Simulation summary

At the DFT-r2SCAN level, Sr₂Zr₁₀Bi₂N₅ (I4̄m2) shows a formation energy of -1.27 eV/atom.

At the DFT-HSE06 level, Mg₁₃Co₃O₁₆ (Pm3̄m) shows a formation energy of -2.55 eV/atom.

According to r²SCAN+rVV10, Cr₃Nb₅Se₂₀ (Pm) has a formation energy of -0.79 eV/atom.

According to r²SCAN+rVV10, CdZn₂Sn₃N₆ (C2) has a formation energy of -0.06 eV/atom.